- VSn2PtSe8 [P3m1], +1.6% uniaxial strain along [0001]: MS-PBEl magnetic moment per atom 0.11 Bohr magnetons per atom
- Al2Ga3N3As2 [C2, No. 5], ε_biax = -3% in the (001) plane: HSE12 computed bandgap 1.78 eV
- C4H12Br6O4Ta2 [P-1, No. 2], ε_biax = -4.5% in the (001) plane: HSE06+D3 computed E_g (direct) 3.618 eV, elastic strain energy 6.057 meV atom⁻¹, average in-plane normal stress (+ tensile, − compressive) -1.431 GPa
- Zr6CrAs2 [P-62m], at 10 GPa: r2SCAN DOS near E_F (about ±0.2 eV) 0.722 states/eV per atom
- hafnium digermanide [I4/mmm, No. 139]: HSE06 DOS near E_F (about ±0.2 eV) 0.533 states/eV per atom, mean Fermi speed 7.247 10⁵ m/s
- KAsTe3 [Immm, No. 71]: rSCAN computed bandgap 0.00 eV
- In2GaPAs2 [I-4m2]: MACE-MPA-0 (machine-learned potential) bulk modulus B 60 GPa
- Cd3SeTe2 [I-4m2, No. 119]: LDA lowest optical-branch frequency at the BZ center (negative for an imaginary mode) 18.41 1/cm